Calculated properties

Within r2SCAN, monoclinic Na5 O6 Os1 in #12 is found to have a ΔH$_{f}$ of -1.62 eV per atom.
Within r2SCAN + SOC, holes in orthorhombic O20 Sn3 Ti7 in #65 is found to have a max. power factor/τ (Seebeck magnitude ≥ 100 μV/K, T = 300 K) of 4.5 ×10¹⁰ W/(m K² s).